| crystal | theory | remark | result |
|---|---|---|---|
| Zr (hcp) bicrystal with a (22-41) symmetric tilt boundary, rotation axis [1-100] | DFT (r2SCAN) | not checked against measurements; r2SCAN puts another bulk phase lower; may depend on the cell's size; the boundary is a wide layer | work of separation relative to the crystal's relaxed free surfaces 3.04 J m-2 |
| Σ43 (335)[1-10] symmetric tilt grain boundary in fcc Al | DFT (r2SCAN) | not checked against measurements | work of separation relative to the crystal's relaxed free surfaces 1.54 J m-2; work of cohesion of the perfect crystal across the grain-boundary planes 2.10 J m-2 |
| (22-47) twin boundary in WC-type TaN | DFT (r2SCAN) | not checked against measurements; a lower structure may exist | work of separation relative to the crystal's relaxed free surfaces 4.03 J m-2 |
| Σ17[001](410) symmetric tilt GB in BCC Ta | DFT (r2SCAN) | not checked against measurements | work of separation relative to the crystal's relaxed free surfaces 4.05 J m-2; work of cohesion of the perfect crystal across the grain-boundary planes 5.53 J m-2 |
| Σ83 (119)[1-10] symmetric tilt grain boundary in diamond-cubic C | DFT (r2SCAN) | not checked against measurements; a lower structure may exist | work of separation relative to the crystal's relaxed free surfaces 9.56 J m-2 |
| Σ13 (001) twist grain boundary in fcc Cu | DFT (r2SCAN) | not checked against measurements | work of separation relative to the crystal's relaxed free surfaces 2.77 J m-2; work of cohesion of the perfect crystal across the grain-boundary planes 3.52 J m-2 |
| Σ13 (52-70)[0001] symmetric tilt grain boundary in hcp Ru | DFT (r2SCAN) | not checked against measurements | work of separation relative to the crystal's relaxed free surfaces 4.97 J m-2; work of cohesion of the perfect crystal across the grain-boundary planes 6.96 J m-2 |
| Σ83 (735)[11-2] symmetric tilt grain boundary in rock-salt HfN | DFT (r2SCAN) | not checked against measurements | work of separation relative to the crystal's relaxed free surfaces 2.97 J m-2; work of cohesion of the perfect crystal across the grain-boundary planes 4.96 J m-2 |
| Σ83 (119)[1-10] symmetric tilt grain boundary in rock-salt MgO | DFT (r2SCAN) | not checked against measurements | work of separation relative to the crystal's relaxed free surfaces 1.76 J m-2; work of cohesion of the perfect crystal across the grain-boundary planes 3.82 J m-2 |
| β-Sn (321) twin boundary | DFT (r2SCAN) | not checked against measurements; r2SCAN puts another bulk phase lower; the boundary is a wide layer | work of separation relative to the crystal's relaxed free surfaces 0.76 J m-2 |
| Σ3 (22-1)/(001) ATGB with a [1-10] tilt axis in bcc-W | DFT (r2SCAN) | not checked against measurements | work of separation relative to the crystal's relaxed free surfaces 6.51 J m-2; work of cohesion of the perfect crystal across the grain-boundary planes 8.30 J m-2 |
| (33-62) twin interface in WC with the WC-type structure | DFT (r2SCAN) | not checked against measurements | work of separation relative to the crystal's relaxed free surfaces 4.68 J m-2; work of cohesion of the perfect crystal across the grain-boundary planes 8.75 J m-2 |
| Σ3 [1-10] (771)/(113) asymmetrical tilt grain boundary in diamond-structure germanium | DFT (r2SCAN) | not checked against measurements; a lower structure may exist | work of separation relative to the crystal's relaxed free surfaces 2.26 J m-2 |
| (102) twin interface in monoclinic ZrO2 | DFT (r2SCAN) | not checked against measurements | work of separation relative to the crystal's relaxed free surfaces 1.97 J m-2; work of cohesion of the perfect crystal across the grain-boundary planes 2.96 J m-2 |
| Ti (hcp) bicrystal with a (11-22) symmetric tilt boundary, rotation axis [1-100] | DFT (r2SCAN) | not checked against measurements; r2SCAN puts another bulk phase lower; may depend on the cell's size; the boundary is a wide layer | work of separation relative to the crystal's relaxed free surfaces 4.14 J m-2 |
| asymmetric Σ3 [1-10] tilt boundary in NaCl-type TiN with (22-1) of one grain facing (001) of the other | DFT (r2SCAN) | not checked against measurements | work of separation relative to the crystal's relaxed free surfaces 2.34 J m-2; work of cohesion of the perfect crystal across the grain-boundary planes 4.64 J m-2 |